DFT results

- triclinic Y5W4Mo2O26 (P-1): r2SCAN+U energy above competing phases 52 meV/atom
- Mg15BeSnSi15As24P8 (P1): r2SCANh energy above competing phases 25 meV/atom
- L12 HfAl3: r2SCAN (remark: with spin-orbit coupling) energy above competing phases 31 meV/atom
- TiInB (P-6m2): r2SCAN energy above competing phases 67 meV/atom, states at Fermi level 0.46 per eV per atom
- rhombohedral Zr2InCSb (R3m): r2SCAN energy above competing phases 94 meV/atom, states at Fermi level 0.39 per eV per atom
- monoclinic KBa3MgTa3N8 (P21/c): r2SCAN energy above competing phases 26 meV/atom
- BaZrSeS2 (P4/mbm): r2SCAN+rVV10 energy above competing phases 15 meV/atom
- Sc8B8N3Cl (P3m1): r2SCAN energy above competing phases 32 meV/atom, cohesive energy 6.22 eV/atom, states at Fermi level 0.23 per eV per atom
- tetragonal Pb3HfO8 (P-421m): r2SCAN energy above competing phases 28 meV/atom
- orthorhombic Pt2B (Pnnm): r2SCAN energy above competing phases 37 meV/atom, states at Fermi level 0.28 per eV per atom
- tetragonal Li3Ag4Cd6In7S20 (I-4): r2SCAN+rVV10 energy above competing phases 27 meV/atom
- orthorhombic NaSb2Te2 (Immm): r2SCAN+rVV10 energy above competing phases 49 meV/atom, states at Fermi level 0.16 per eV per atom
- Sr2FeScO5 (Pmc21): r2SCAN+U energy above competing phases 15 meV/atom
- Ni20GaGe2B6 (Fm-3m): r2SCAN energy above competing phases 2 meV/atom, states at Fermi level 0.54 per eV per atom
- PbTi2O6 (P-31m): r2SCAN+rVV10 energy above competing phases 14 meV/atom
- LiY7Cu16O32 (P2): HSE06 energy above competing phases 47 meV/atom
- orthorhombic Ba6Ti3Te2O18 (Imm2): r2SCAN energy above competing phases 21 meV/atom
- orthorhombic NbVO2F6 (Amm2): r2SCAN+rVV10 energy above competing phases 12 meV/atom
- monoclinic Bi2HgO4 (P21/c): r2SCAN+rVV10 energy above competing phases 48 meV/atom
- tetragonal Ba12TiO8(O2)6 (I4/mmm): r2SCAN energy above competing phases 20 meV/atom
- monoclinic Ba3Sr4Ge13 (P21/m): r2SCAN energy above competing phases 50 meV/atom, states at Fermi level 0.13 per eV per atom
- monoclinic LaSc(BO3)2 (P21): r2SCAN energy above competing phases 37 meV/atom
- monoclinic ThN2 (C2/m): r2SCAN energy above competing phases 27 meV/atom
- VFe3Co4 (R-3m): r2SCAN energy above competing phases 32 meV/atom